Calculated properties

[HISS] m-HfO2, Va_O-N_O associate, on the O site with 4 Hf neighbours at a mean 2.20 Å and the O site with 3 Hf neighbours at a mean 2.08 Å, net spin 0 μB at charge +1 and 1 μB at charge 0 (remark: the host also self-traps holes; such values missed their lab check): 0 K emission peak width (FWHM) for capture of a VBM hole by the 0 charge state = 0.52 eV
[r2SCAN molecular dynamics] single WS2 sheet, one impact of a neutral 25 eV Ar atom, incident along the normal, on a line that passes 1.08 Å from S at the top and 1.12 Å from W 1.6 Å below the top, slab at 0 K (remark: one trajectory, not a mean): Ar projectile depth at deepest penetration (from the topmost host atom, positive downward) = -0.21 Å, nearest approach of the impinging particle to any sulfur atom = 1.76 Å, nearest approach of the impinging particle to any tungsten atom = 2.21 Å, maximum recoil energy of any S target atom = 4.49 eV, maximum recoil energy of any W target atom = 3.40 eV
[r2SCAN+rVV10] amorphous SiO2 slab bearing 4.1 OH per square nanometer of surface, band of the bend of OH bonded to Si (mixed with the Si-O stretch of OH bonded to Si; motion of the slab's own bonds; the 3rd highest in wavenumber of 3 such; 2 modes per cell) at the reacting site before the step O-H* + SiH3(NiPr2) → O-SiH3* + HNiPr2, 1.5 nm² cell (remark: such values missed their lab check in r2SCAN+rVV10; one small patch, and a learned potential made the glass): harmonic band position averaged over modes with intensities as weights = 862 cm⁻¹
[rev-vdW-DF2] Ir(MeCp)(chd) adsorbed on Ir(211) precovered with 7.7 NH per nm², 1.82 nm² cell, chd: 1,3-cyclohexadiene (remark: an adsorbate's ring lies on the surface, and has nearly left its metal): shortest Ir-Ir bond length at the adsorbate/surface interface = 2.56 Å, d_min(C–Ir), adsorbate C to surface Ir = 2.13 Å, longest C–C bond in the adsorbed species = 1.54 Å, longest Ir-C bond length in the adsorbate = 2.19 Å
[r2SCAN-D4//ωB97X-D3(BJ)] gas-phase dissociation CuF(hfac) → Cu(hfac) + F, hfac: hexafluoroacetylacetonato (remark: not checked against measurements): 0 K bond dissociation energy = 4.07 eV
[r²SCAN] NiSi (Pnma), Pt-N pair (Pt on Ni's site and N off-centre on a vacant Ni site), MnP type structure, 96-site supercell (remark: not checked against measurements; may include binding to the vacancy beside N): binding energy of the lowest-energy configuration found (positive = attractive) = 0.357 eV
[ωB97M-V//r2SCAN+rVV10] hydroxylated bixbyite In2O3(111) surface with a bridging OH density of 3.4 nm⁻², reaction O-H* + O-InMe(dmp)* → (O)2In(dmp)* + CH4 (later ligand exchange; following O-H* + InMe2(dmp) → O-InMe(dmp)* + CH4; the grafted In is bonded to one O and one OH of the surface; dmp = 3-dimethylaminopropyl), 1.78 nm² cell (remark: not checked against measurements; may be largely strain): ΔE to the non-interacting products (reaction energy) = 1.82 eV, reaction energy, final state = products on the surface before desorption = 1.56 eV, desorption energy E_des (gaseous product) = 0.27 eV
[r²SCAN] interstitial O at the coincidence interface of RuAl(110) with O-terminated α-quartz SiO2(0001), one solute atom per 1.26 nm², matched at 10:6 surface cells, rotated by 0°, SiO2 strained by 1.1% and -1% (remark: not checked against measurements; an idealized interface, with no sites tried inside the SiO2; the partner has distorted; may not be fully relaxed; the host has moments that may be an artifact; the interface was relaxed in a higher electronic state): segregation energy at the most stable site, relative to an interstitial site in bulk RuAl (negative = favourable) = -3.16 eV
[r2SCAN+rVV10] isolated bromine adatom on an unsupported 2H-MoTe2 monolayer (remark: not checked against measurements): ΔHf (neutral, Δμ_Br = 0, bulk Br reference) = 0.30 eV
[HSE] Si-I, O_i-Pt_Si associate, net spin 0 μB at charge 0 and 1 μB at charge -1: total mass-weighted distortion ΔQ (0/-1) = 1.59 amu^½ Å, maximum atomic displacement between charge states 0 and -1 = 0.10 Å
[rev-vdW-DF2//r2SCAN+rVV10] Si0.5Ge0.5(100)-(2×1), with one Cl on each dimer atom, etch step (*GeCl)(*Si)2SiCl + H(g) → Si-H-Si, with the radical bridging the two atoms whose bond has parted (H• breaking the Si-Si back bond), at a site where one Si atom starts bonded to Cl at 2.05, Si at 2.35, Si at 2.36, Ge at 2.47 Å, 1.22 nm² cell (remark: not checked against measurements; one random arrangement of the alloy; the product isn't quite the equation's): reaction energy from the separated reactants to the product, at the best site found = -1.07 eV
[RPBE//rev-vdW-DF2] reaction H2O* → OH* + H* on Ru(10-15) precovered with 2.2 TMM per nm², 1.35 nm² cell, tmm: trimethylenemethane (remark: the layer rearranges into a lower form than its reference; the layer has a lower arrangement that the search missed; counts from the reactant's rearranged layer; the search may have missed a lower arrangement of the layer): Ea from the adsorbed reactant = 0.78 eV
[PW6B95-D3(BJ)//ωB97X-D3(BJ)] gas-phase ligand exchange Ni(dmap)2 + AlH3 → NiH(dmap) + AlH2(dmap), dmap: 1-dimethylamino-2-propoxide (remark: not checked against measurements; the saddle lies below the separated products; spin-contaminated): Δ‡H at 298 K (singlet PES, referenced to separated reactants) = -160.1 kJ mol⁻¹
[r2SCAN ΔSCF] non-crystalline Ga-Zn oxide of metal composition Ga:Zn = 2:1, O atom (of a hydroxyl; neighbours Ga at 1.90 Å (which has 4 O), Zn at 1.98 Å (4 O), Zn at 2.46 Å (3 O); H at 0.987 Å; 0.99 Å from the defect) at interstitial H (charge -1; as a hydroxyl; nearest metals Ga at 2.4 Å, Zn at 2.5 Å, Zn at 2.6 Å, Zn at 2.6 Å and Ga at 2.7 Å) (remark: a learned potential made the glass; metals trap two of the electrons; includes a lasting rearrangement of the glass; without the cell's charged background, about 0.2 eV higher per unit of positive charge): ΔBE(O 1s) relative to the O mean in the defect-free film = 1.35 eV
[r²SCAN] zincblende GaN with 25% Cr cation substitution, stress-free, one quasi-random Ga36Cr12N48 cell (remark: not checked against measurements): unit-cell dimension a = 4.503 Å
[GGA-PBEsol] zinc-blende InP (F-43m), interstitial Hf, in the lowest form on its migration path (remark: the same calculation in r2SCAN missed its lab check): trace of the relaxation volume tensor for q = +4, EF at the VBM = 36.8 Å^3, relaxation volume in charge state +4 with the Fermi level at the conduction band minimum = 88.2 Å^3
[CCSD(T) with measured sublimation enthalpies and rev-vdW-DF2's formation energy of the solid] reaction Ru(acac)2(CO)2(g) + 3 [AlH(CH3)2]2(g) → RuAl6(s) + 2 CH3CCC(CH3)O(g) + 2 CO(g) + H2(g) + 10 CH3(g) + 2 CH4(g) + 2 H2O(g), acac: acetylacetonate: reaction enthalpy at 298 K = 20.02 eV
[HSE] alpha-GaN, S_N-Li_Ga associate, charge +1, spin 1, about Cs symmetry, nucleus: Ga with 4 N at 1.92 to 1.98 Å, 1.98 Å from the atom with the most spin, mean of 2 alike (remark: the isotropic part lacks core polarization): Fermi contact term for ⁶⁹Ga = -49.7 MHz, Ga-69 dipolar hyperfine constant A_dip (A∥ = A_iso + 2A_dip) = 2.16 MHz
[LAK on r2SCAN geometries] amorphous In-Ga-Zn oxide (In:Ga:Zn = 3:2:1), In atom (bonded to 5 O; 3.92 Å from the defect) at interstitial H (charge -1; as a hydroxyl; nearest metals In at 2.6 Å, Zn at 2.6 Å, In at 2.7 Å, Ga at 2.8 Å and Ga at 3.0 Å) (remark: such values missed their lab check, which had only other elements; a learned potential made the glass; it may ionize in a larger cell; metals trap two of the electrons, and in HSE06 such forms are almost never as stable as charge +1): ¹¹⁵In quadrupole coupling C_Q (eQV_zz/h) = -289 MHz
[HSE06 on r2SCAN geometries] cubic Ge (No. 227), silicon on the germanium site at the undissociated screw dislocation, Burgers vector 1/2⟨110⟩, line along ⟨110⟩, core structure: glide set, reconstructed with a double period, one defect per 16.1 Å of line (remark: the same calculation in r2SCAN missed its lab check in Si; only the best place tried, as it's hardly bound or is repelled; an electronic state is unsure): dislocation binding energy of the defect with charge 0, positive if attractive = 0.02 eV
[HSE] ZB GaAs, Be_Ga-As_Ga associate, charge 0, spin 1/2, about Cs symmetry, nucleus: As with 1 Be at 2.29 Å, 2 Ga at 2.47 Å and 1 As at 2.54 Å, 4.31 Å from the atom with the most spin (remark: the isotropic part lacks core polarization; in a test radical the isotropic part was over 25% off the all-electron value): ⁷⁵As isotropic hyperfine coupling constant a_iso = 95.8 MHz, ⁷⁵As anisotropic hyperfine constant b (A∥ = a + 2b) = 62.9 MHz
[transition-state theory on r2SCAN+rVV10] bare β-Si3N4(0001), reaction Ti(NMe2)3* → Ti(NMe2)2* + NMe2* (further dissociation; following Ti(NMe2)4 → Ti(NMe2)3* + NMe2*; the grafted Ti is bonded to three N of the surface), 1.50 nm² cell (remark: not checked against measurements; the saddle may be that of another motion): common logarithm of the rate constant in s⁻¹ for passing over the barrier from the start of the reaction path at 100 °C = 4.7, common logarithm of the rate constant in s⁻¹ for passing over the barrier from the start of the reaction path at 200 °C = 6.4, common logarithm of the rate constant in s⁻¹ for passing over the barrier from the start of the reaction path at 300 °C = 7.6, common logarithm of the rate constant in s⁻¹ for passing over the barrier from the start of the reaction path at 400 °C = 8.4
[LC-ωPBE-D3(BJ)/SMD//B3LYP-D4] aqueous Si-N acid hydrolysis of Si(NHSiH3)2(NH2)-NHSiH3 (SiN cluster model) with H3O⁺, 3 further explicit waters, etchant at 1 mol/L, an alternative to the lowest path found, associative path (remark: this method missed its lab check; rough, as a constrained structure stands in for a saddle; ωB97M-V's Si-N barriers are far below those from measured etch rates): activation free energy at 25 °C (largest rise from the reactants or any earlier minimum) = 30.6 kJ mol⁻¹
[RPBE on r2SCAN geometries] TaN (P-62m), Sc on Ta's site, the lowest of the inequivalent sites (remark: not checked against measurements; may not be converged with the cell's size): heat of solution of scandium (references: bulk Sc and bulk Ta) = -1.85 eV